Calculated properties

Compound & Space group & System & Method & Result \\
\hline
BeZn4S3Se2 & I-4m2 & - & PET-MAD-S 1.6 (machine-learned potential) & elastic constant C$_{44}$ 50.21 GPa; Poisson's ratio (Voigt–Reuss–Hill average) 0.280; longitudinal sound speed in the polycrystalline material 5.236 km/s; polycrystalline transverse sound velocity 2.893 km/s; θ$_{D}$ from elastic constants 355.4 K \\
Ga$_{8}$As$_{3}$Sb$_{5}$ & P3m1 & [11-20], [1-100] shear strain component = +0.75% & r2SCAN & average nearest-neighbor distance 2.547 Å; d$_{min}$(Sb–first shell) 2.606 Å; longest Sb–neighbour distance in the first coordination sphere 2.673 Å \\
Sc$_{2}$TiN$_{3}$ & P-3m1 & - & v2-sregTM & density of states N(E) averaged over approximately E$_{F}$ ± 0.2 eV 0.230 states/eV per atom \\
CoCuAuNi$_{2}$ & P4mm & (001) plane strained biaxially by +0.8% & HISS & density of states N(E) averaged over approximately E$_{F}$ ± 0.2 eV 0.218 states/eV per atom; spin polarisation near the Fermi level -6.89 %; largest local spin magnetic moment μ$_{spin}$ 1.881 μB \\